Calculated properties

* c-BN, copper incorporated on the boron sublattice, N↑ − N↓ equivalent to 1 μB at q = -1 and 0 μB at q = -2: DD-r2SCAN (remark: such values missed their lab check) vertical transition energy for radiative electron capture, initial charge state -1 1.97 eV, vertical defect-to-conduction-band transition energy, initial charge -2 2.87 eV, E_em for hole capture at q = -2 (vertical, if radiative) 3.81 eV, vertical hole photoionization energy of the defect in charge state -1 4.71 eV
* three-coordinated Si bonded to one Ge, one O and one Si near the interface of HfO2/SiO2 on Si0.75Ge0.25(001) biaxially strained to Si, 0.6 Å into the Si0.75Ge0.25 from interface 1, the upper (001) face of Si0.75Ge0.25 against SiO2, total charge 0, reaction: Si• + H2O → Si-OH + H: r2SCAN + harmonic transition-state theory (remark: one path at one site in one model; the released atom ends up bonded, not free; an end point may not be fully relaxed; the path dips below its start; only H's modes are counted; no tunnelling; not checked against measurements) factor by which the forward reaction is faster with hydrogen than with deuterium at 125 °C 6.5, factor by which the forward reaction is faster with hydrogen than with deuterium at 400 °C 3.1
* Si3N4, recoiling Si atom, β-Si3N4 structure, bonded to 4 N, 182-atom cell at 0 K, kicked about 3° off [0001], 31° from pointing at a bonded neighbour, on a line that passes 0.1 Å from the Si atom 2.9 Å ahead, one trajectory after a recoil of 106 eV: r2SCAN molecular dynamics final count of defect atoms (interstitials + shifted atoms + antisites) 6, like-atom replacement count 1, final distance of the primary recoil atom from its original lattice site 0.2 Å
* C-type yttria, Si-F pair (Si_Y–F_O), -2 charge state, on the yttrium site with 6 oxygen neighbors between 2.25 and 2.33 Å: r2SCAN (remark: such values missed their lab check, which had only other elements) initial-state Y 3d core-level shift (CLS, binding-energy scale) from the perfect lattice for one atom in the shell 2.7 Å from the defect center, ranked 3rd of the shell's 3 site classes by decreasing value -0.44 eV, Y 3d BE(defective) − BE(pristine), initial state only, single atom, 2nd highest value of 3 kinds of site at 2.7 Å from the defect centre -0.36 eV, initial-state Y 3d ΔBE referenced to the defect-free host (1 atom, distance to defect center 2.7 Å, algebraic maximum over 3 nonequivalent sites at that distance) -0.24 eV, Y 3d initial-state CLS (binding-energy scale, perfect-crystal reference) of one atom at a distance of 3.7 Å from the defect centre -0.62 eV, Y 3d initial-state CLS (binding-energy scale, perfect-crystal reference) of one atom at a distance of 3.9 Å from the defect centre -0.52 eV, initial-state Y 3d core-level binding-energy shift relative to the perfect crystal (single atom 4.3 Å from the defect center, lower value of the 2 inequivalent sites at that distance) -0.82 eV
* α-cristobalite SiO2(101) with 4.9 single silanols per nm², band of the Si-O stretch of O bonded to Ru and Si (one mode per cell) at the reacting site after the step O-H* + RuCp2 → O-Ru(C5H5)* + CpH, 1.6 nm² cell: PBEsol (remark: such values missed their lab check in r2SCAN+rVV10; the product may have lower forms) harmonic frequency 989 1/cm
* magnesium aluminum oxide spinel [No. 227], interstitial Pd atom (Pd_i): r2SCAN (remark: the guest may have taken a host atom's site) QTAIM charge of the Pd atom with the defect in the +4 charge state 1.50 e
* gaseous As(NEt2)2(OH), name: bis(diethylamino)(hydroxy)arsine: binary-encounter-Bethe (BEB) theory on Hartree-Fock orbitals with an ωB97M-V threshold (remark: not checked against measurements) Maxwellian EII rate coefficient at kT_e = 2 eV 8e-16 m³/s, Maxwellian EII rate coefficient at kT_e = 3 eV 5.6e-15 m³/s, Maxwellian EII rate coefficient at kT_e = 5 eV 3.6e-14 m³/s, Maxwellian EII rate coefficient at kT_e = 10 eV 1.9e-13 m³/s
* C on O's site with added H near the interface of amorphous HfO2 on amorphous In3GaZn2O8, 6.4 Å into the amorphous In3GaZn2O8 from interface 2: TASK (remark: one site in one model; the glass itself may hold the carrier; the passivant doesn't stay bonded at the defect; includes a wider rearrangement of the stack; the same calculation in HSE06 missed its lab check) +7/+5 CTL referenced to the VBM of amorphous In3GaZn2O8 1.72 eV
* hydroxylated monoclinic HfO2(-111) surface (2.3 terminal OH/nm², 2.3 bridging OH/nm²), N atom (in C10H24N3W; bonded to 2 C and W, and to Hf of the surface) of the adsorbed product of the step O-H* + W(NtBu)2(NMe2)2 → O-W(NtBu)2(NMe2)* + HNMe2, adsorbate coverage of 0.76 per nm²: HSE06 ΔSCF on r2SCAN+rVV10 geometries (remark: not checked against measurements; the product may have lower forms) N 1s XPS binding-energy shift relative to the N with 2 C neighbours and one W neighbour in gas-phase W(NtBu)2(NMe2)2 0.14 eV
* unsupported (111) thin film of brookite-phase TiO2 with 4 cation layers, Miller indices referred to a 9.2 × 5.4 × 5.1 Å cell, 4 HF adsorbed per 74 Å² surface cell on each side: one-shot HSE06 on r2SCAN+rVV10 orbitals and geometries (remark: not checked against measurements; sensitive to the arrangement of H; one-shot gaps come out too wide in this compound; the k-mesh can miss a band edge) electron affinity (EA) based on the bulk conduction band edge, averaged over the top and bottom surfaces 4.54 eV
* interstitial metal atom, Ag, in a-SiN:H with hydrogen concentration of 20 at.%, q = +2 e, Fermi level in mid-gap, arithmetic mean over the global-minimum sites of the cells: r2SCAN+rVV10 on r2SCAN geometries (remark: not checked against measurements; the glass is a bond-switching model; charge or spin leaves the guest in some cells; the glass settled further in some cells; the guest binds to a flaw of the glass in some cells) solution energy with bulk silver as the reference state 4.01 eV, insertion energy relative to an isolated Ag atom 0.84 eV
* antipolar orthorhombic (Pbca) HfO2 with Ba on 3.12% of the cation sites and W on 3.12% of the cation sites, stress-free, one quasi-random Hf30BaWO64 cell: r2SCAN+rVV10 ECN of Ba 7.0, average bond length of Ba 2.496 Å, ECN of Hf 6.7, average bond length of Hf 2.134 Å, ECN of W 6.5, average bond length of W 1.979 Å